When Pb2CSn [Ama2, no. 40] is calculated with r2SCAN, the longest distance from Sn to its first shell of neighbours is 2.142 Å.
When PdSn [Pnma] (+0.75% uniaxial strain along [100]) is calculated with r2SCAN, the longest distance from Sn to its first shell of neighbours is 2.821 Å and the mean transverse strain is -0.321 %.